When the aqueous equilibrium [Ru(H2O)6]³⁺ + P2O7⁴⁻ ⇌ [Ru(P2O7)(H2O)4]⁻ + 2 H2O (ligand, in any protonation state: pyrophosphate) is calculated with LC-ωPBE-D3(BJ)/SMD//B3LYP-D4 with no outer waters (remark: the same calculation in ωB97M-V/SMD missed its lab check; the method's mean absolute error on like measurements is 8.8 log units), the log10 K_assoc at T = 25 °C is 49.3.
When the etch step *WBr2 + *Br → WBr3(g) (the W is an adatom, and takes Br from the terrace) on W(110) with 0.9 Br per nm² on its terrace (1.13 nm² cell) is calculated with transition-state theory on rev-vdW-DF2//r2SCAN+rVV10 (remark: not checked against measurements; the products lie above the transition state), the decimal logarithm of the rate constant for surmounting the barrier (s⁻¹) at T = 25 °C is -9.7, the decimal logarithm of the rate constant for surmounting the barrier (s⁻¹) at T = 250 °C is -0.1 and the decimal logarithm of the rate constant for surmounting the barrier (s⁻¹) at T = 600 °C is 5.0.
When C₂H₅(ads) → CH₃(ads) + CH₂(ads) on Ir(111) is calculated with RPBE//rev-vdW-DF2, the intrinsic activation energy of the surface step, from the adsorbed reactant is 1.57 eV.
When the etch step (*O)SiCl3 + HCl(g) + H2O(g) → *OH + H2O(g) + SiCl4(g) (HCl breaking the last Si-O back bond, with H2O as the proton's relay; once the site has reacted with 2 HCl) on OH-functionalized amorphous SiO₂ at 4.1 OH/nm² (at the Si that starts bonded to O at 1.61, Cl at 2.01, Cl at 2.03 and Cl at 2.04 Å, whose 1.61 Å bond breaks, 1.45 nm² cell) is calculated with r2SCAN+rVV10 (remark: not checked against measurements; one patch of a glass that a learned potential made; one site of one small amorphous model; the surface is metastable, as it has a lower form), the E_rxn (non-interacting products minus non-interacting reactants) is 0.25 eV, the reaction energy before product desorption (relative to isolated reactants) is -0.43 eV and the energy change on desorption of both gaseous product molecules is 0.68 eV.